Calculated properties

## La2 Mn2 O3 Se2 (space group I4/mmm), (100) surface, 8.1 Å thin film
HSE06 results
remark: not the ground state
work function: 3.42 eV

## Al4 Ba1 Ge4 Sr1 (space group Cmmm)
r2SCAN results
remark: doubtful: it relaxed to a cell whose proportions differ from the given one's by over 8%
bulk modulus B: 51 GPa